Simulation summary

| crystal | system | functional | remark | result |
|---|---|---|---|---|
| bare TiO$_{2}$ anatase (101) | reaction AlCl3 → AlCl2* + Cl* (dissociative adsorption), periodic cell with a 1.16 nm² cross section | rev-vdW-DF2//r2SCAN+rVV10 | r2SCAN+rVV10 missed its lab check on barriers | forward barrier from the adsorbed state 0.94 eV; TS energy relative to isolated reactants -1.48 eV; energy barrier in the reverse direction 0.80 eV |
| (101)-oriented alpha-cristobalite SiO$_{2}$ with a silanol number of 4.9 OH/nm2 (all single silanols) | reaction O-H* + GeCl4 + NH3 → O-GeCl3* + NH3·HCl (first ligand exchange), periodic cell with a 1.63 nm² cross section | rev-vdW-DF2//r2SCAN+rVV10 | r2SCAN+rVV10 missed its lab check on barriers | forward barrier from the adsorbed state 0.22 eV; TS energy relative to isolated reactants -0.95 eV; backward activation energy from the adsorbed product complex 0.63 eV |